gaseous ScCl3(NMe3), name: trichloro(trimethylamine)scandium
functional: G0W0@ωB97X-D3(BJ)//ωB97X-D3(BJ)
remark: not checked against measurements
BE of occupied level 1 (levels counted from the highest, degeneracies grouped): 11.0 eV
BE of occupied level 2 (levels counted from the highest, degeneracies grouped): 11.4 eV
BE of occupied level 3 (levels counted from the highest, degeneracies grouped): 11.6 eV
BE of occupied level 4 (levels counted from the highest, degeneracies grouped): 11.7 eV
BE of occupied level 5 (levels counted from the highest, degeneracies grouped): 12.0 eV
BE of occupied level 6 (levels counted from the highest, degeneracies grouped): 12.6 eV

gaseous HfF(NMe2), name: (dimethylamido)fluorohafnium
functional: G0W0@ωB97X-D3(BJ)//ωB97X-D3(BJ)
remark: not checked against measurements
BE of occupied level 1 (levels counted from the highest, degeneracies grouped): 6.6 eV
BE of occupied level 2 (levels counted from the highest, degeneracies grouped): 9.3 eV
BE of occupied level 3 (levels counted from the highest, degeneracies grouped): 12.0 eV
BE of occupied level 4 (levels counted from the highest, degeneracies grouped): 13.7 eV
BE of occupied level 5 (levels counted from the highest, degeneracies grouped): 14.4 eV
BE of occupied level 6 (levels counted from the highest, degeneracies grouped): 14.5 eV

gaseous Se(NMe2)(OH), name: (dimethylamido)(hydroxo)selenium
functional: G0W0@ωB97X-D3(BJ)//ωB97X-D3(BJ)
BE of occupied level 1 (levels counted from the highest, degeneracies grouped): 8.7 eV
BE of occupied level 2 (levels counted from the highest, degeneracies grouped): 9.4 eV
BE of occupied level 3 (levels counted from the highest, degeneracies grouped): 11.3 eV
BE of occupied level 4 (levels counted from the highest, degeneracies grouped): 12.9 eV
BE of occupied level 5 (levels counted from the highest, degeneracies grouped): 13.5 eV
BE of occupied level 6 (levels counted from the highest, degeneracies grouped): 13.6 eV

gaseous WEtCl5, name: pentachloro(ethyl)tungsten
functional: G0W0@ωB97X-D3(BJ)//ωB97X-D3(BJ)
remark: not checked against measurements
BE of occupied level 1 (levels counted from the highest, degeneracies grouped): 10.1 eV
BE of occupied level 2 (levels counted from the highest, degeneracies grouped): 10.9 eV
BE of occupied level 3 (levels counted from the highest, degeneracies grouped): 11.4 eV
BE of occupied level 4 (levels counted from the highest, degeneracies grouped): 11.7 eV
BE of occupied level 5 (levels counted from the highest, degeneracies grouped): 12.3 eV
BE of occupied level 6 (levels counted from the highest, degeneracies grouped): 12.5 eV

gaseous AlO2, name: aluminium dioxide
functional: G0W0@ωB97X-D3(BJ)//ωB97X-D3(BJ)
remark: not checked against measurements
BE of occupied level 1 (levels counted from the highest, degeneracies grouped): 10.4 eV
BE of occupied level 2 (levels counted from the highest, degeneracies grouped): 10.6 eV
BE of occupied level 3 (levels counted from the highest, degeneracies grouped): 11.7 eV
BE of occupied level 4 (levels counted from the highest, degeneracies grouped): 13.7 eV
BE of occupied level 5 (levels counted from the highest, degeneracies grouped): 14.6 eV
BE of occupied level 6 (levels counted from the highest, degeneracies grouped): 15.2 eV

gaseous PGMEA, name: 1-methoxy-2-propyl acetate
functional: G0W0@ωB97X-D3(BJ)//ωB97X-D3(BJ)
BE of occupied level 1 (levels counted from the highest, degeneracies grouped): 10.3 eV
BE of occupied level 2 (levels counted from the highest, degeneracies grouped): 10.6 eV
BE of occupied level 3 (levels counted from the highest, degeneracies grouped): 11.1 eV
BE of occupied level 4 (levels counted from the highest, degeneracies grouped): 12.2 eV
BE of occupied level 5 (levels counted from the highest, degeneracies grouped): 12.3 eV
BE of occupied level 6 (levels counted from the highest, degeneracies grouped): 12.8 eV

gaseous SnCl2(NCMe), name: (acetonitrile)dichlorotin
functional: G0W0@ωB97X-D3(BJ)//ωB97X-D3(BJ)
BE of occupied level 1 (levels counted from the highest, degeneracies grouped): 9.6 eV

gaseous CHF2CF2CHF2, name: 1,1,2,2,3,3-hexafluoropropane
functional: G0W0@ωB97X-D3(BJ)//ωB97X-D3(BJ)
BE of occupied level 1 (levels counted from the highest, degeneracies grouped): 13.1 eV
BE of occupied level 2 (levels counted from the highest, degeneracies grouped): 14.4 eV
BE of occupied level 3 (levels counted from the highest, degeneracies grouped): 15.7 eV
BE of occupied level 4 (levels counted from the highest, degeneracies grouped): 15.9 eV
BE of occupied level 5 (levels counted from the highest, degeneracies grouped): 16.5 eV
BE of occupied level 6 (levels counted from the highest, degeneracies grouped): 17.4 eV

gaseous InHMe, name: hydrido(methyl)indium
functional: G0W0@ωB97X-D3(BJ)//ωB97X-D3(BJ)
remark: not checked against measurements
BE of occupied level 1 (levels counted from the highest, degeneracies grouped): 7.3 eV
BE of occupied level 2 (levels counted from the highest, degeneracies grouped): 9.5 eV
BE of occupied level 3 (levels counted from the highest, degeneracies grouped): 10.2 eV
BE of occupied level 4 (levels counted from the highest, degeneracies grouped): 12.8 eV
BE of occupied level 5 (levels counted from the highest, degeneracies grouped): 13.6 eV
BE of occupied level 6 (levels counted from the highest, degeneracies grouped): 13.9 eV

gaseous WO2(NMe2)2, name: bis(dimethylamido)dioxotungsten
functional: G0W0@ωB97X-D3(BJ)//ωB97X-D3(BJ)
remark: not checked against measurements
BE of occupied level 1 (levels counted from the highest, degeneracies grouped): 8.7 eV
BE of occupied level 2 (levels counted from the highest, degeneracies grouped): 9.8 eV
BE of occupied level 3 (levels counted from the highest, degeneracies grouped): 10.5 eV
BE of occupied level 4 (levels counted from the highest, degeneracies grouped): 11.0 eV
BE of occupied level 5 (levels counted from the highest, degeneracies grouped): 12.0 eV
BE of occupied level 6 (levels counted from the highest, degeneracies grouped): 12.3 eV

gaseous Hf(NHMe)4, name: tetrakis(methylamido)hafnium
functional: G0W0@ωB97X-D3(BJ)//ωB97X-D3(BJ)
remark: not checked against measurements
BE of occupied level 1 (levels counted from the highest, degeneracies grouped): 8.3 eV
BE of occupied level 2 (levels counted from the highest, degeneracies grouped): 8.7 eV
BE of occupied level 3 (levels counted from the highest, degeneracies grouped): 8.9 eV
BE of occupied level 4 (levels counted from the highest, degeneracies grouped): 11.4 eV
BE of occupied level 5 (levels counted from the highest, degeneracies grouped): 11.8 eV
BE of occupied level 6 (levels counted from the highest, degeneracies grouped): 13.7 eV

gaseous SePhCl, name: chloro(phenyl)selenium
functional: G0W0@ωB97X-D3(BJ)//ωB97X-D3(BJ)
BE of occupied level 1 (levels counted from the highest, degeneracies grouped): 8.8 eV
BE of occupied level 2 (levels counted from the highest, degeneracies grouped): 9.7 eV
BE of occupied level 3 (levels counted from the highest, degeneracies grouped): 10.9 eV
BE of occupied level 4 (levels counted from the highest, degeneracies grouped): 12.1 eV
BE of occupied level 5 (levels counted from the highest, degeneracies grouped): 12.5 eV
BE of occupied level 6 (levels counted from the highest, degeneracies grouped): 12.8 eV